Simulation summary

rev-vdW-DF2//r2SCAN+rVV10 predicts that WCl5 on Ge(100)-(2×1) bearing an OH–H pair on every dimer in the same-side (non-alternating) arrangement along the row (adsorbed without dissociation, 0.78/nm²) (remark: not checked against measurements; a bond of the surface opens) has an energy of adsorption, negative when adsorption is favorable of -2.08 eV.
DD-PBE0 + transition-state theory with r2SCAN prefactors gives H_i in a-In-Ga-Zn-O (In:Ga:Zn = 1:4:1) (N = 174 atoms, sample 5) (remark: a learned potential made the glass; the activation energy is too high, to judge by measurements) a lg(D / cm² s⁻¹) at 100 °C for q = +1 of -20.6, a lg(D / cm² s⁻¹) at 200 °C for q = +1 of -16.4, a lg(D / cm² s⁻¹) at 300 °C for q = +1 of -13.6 and a lg(D / cm² s⁻¹) at 400 °C for q = +1 of -11.7.
LAK ΔSCF on r2SCAN geometries gives an O atom (of a hydroxyl; neighbours Ga at 1.89 Å (which has 5 O), Ga at 1.99 Å (4 O); H at 0.987 Å; 0.99 Å from the defect) at interstitial H (charge -1; as a hydroxyl; nearest metals Ga at 2.4 Å, Ga at 2.5 Å, Ga at 2.7 Å, Ga at 2.7 Å and Ga at 2.8 Å) in amorphous Ga2O3 (remark: a learned potential made the glass; metals trap two of the electrons; without the cell's charged background, about 0.2 eV higher per unit of positive charge) an O 1s core-level shift (CLS) from the mean O binding energy in the pristine film of 0.62 eV.
r2SCAN on r2SCAN+rVV10 geometries gives a C atom (in C5H5; bonded to 2 C, and to Si of the surface) of reacted MgCp2 (turned into C10H10ClMg (with Cl from the slab, on Cl and Si)) on Si0.5Ge0.5(100)-(2×1), with one Cl on each dimer atom (coverage 0.82 per nm²) (remark: one random arrangement of the alloy; other products may be lower) a Bader charge on C in the ground state of -0.68 e.
TASK on r2SCAN geometries gives c-Si (Fd-3m) at a substitutional Be doping level of 3.9×10²⁰ cm⁻³ (atomic fraction 0.781%) (neutral dopants arranged periodically, fixed undoped r2SCAN cell, without spin-orbit interaction) (remark: not checked against measurements) an E_VBM − EF of the pure host at equal hole concentration with a homogeneous compensating background charge of 0.290 eV.
RPBE on r2SCAN+rVV10 geometries predicts that a wurtzite-phase Al0.67Sc0.33N(0001) layer between two molybdenum (110) contacts held at the same potential (8 cation planes thick, ordered alloy with zigzag chains of the rarer cation, bcc Mo strained to fit the film, abrupt single-domain model, with 1/3 N added for each outermost cation at its top interface, polarized away from the top interface) (remark: the same calculation in HSE06 missed its lab check; an electrode reconstructed) has an EC − EF at the interface that the polarisation points away from of 1.03 eV, a Φn (P pointing toward the interface) of 1.26 eV, a p-type Schottky barrier with polarisation pointing away from the interface of 1.96 eV and a hole barrier Φh at the interface with positive bound polarization charge of 1.72 eV.
hybrid DFT (HSE06) gives a Co_{Si} center in sinoite (Si2N2O) (charge -2, spin 3/2, about C1 symmetry, nucleus: Si with 1 O at 1.64 Å and 3 N at 1.64 to 1.74 Å, 2.98 Å from the atom with the most spin) a site spin magnetisation (Voronoi-cell integration) of 0.006 electrons, a p-projected spin magnetization within the atom's PAW sphere of 0.002 electrons and an integrated d spin density inside the atomic PAW sphere of 0.002 electrons.
r2SCAN ΔSCF gives Si_{Al}–Be_{Al} in wurtzite AlN (P63mc, #186) (charge 0, atom: Be with 4 N at 1.79 to 2.01 Å, part of the defect) (remark: such values missed their lab check, which had only other elements) a Be 1s core-level binding energy shift relative to substitutional Be on the Al site in charge state -1 of 0.68 eV.